Q: What does GGA-PBE give for tetragonal LiCr2InF8 (I422) (-2.4% biaxial strain in the (001) plane)?
A: The electron effective mass m* is 0.73 m_e.

Q: What does vdW-DF-C09 give for orthorhombic Ba2BiTaO6 (Pmm2)?
A: The electron effective mass m* is 1.13 m_e.

Q: What does r2SCAN+rVV10 give for W3MoSe8 (Imm2) (+1% biaxial strain in the (001) plane, other dimensions held) (remark: doubtful)?
A: The electron effective mass m* is 0.51 m_e.

Task: estimate the GGA-PBE result for willemite-II Si3N4 (+2.25% shear strain between [001] and [110]) (remark: doubtful).
Answer: electron effective mass m* 0.75 m_e
When Si3N4 (amorphous) is measured, the electron mass is 0.5 m_e (film, approximate value).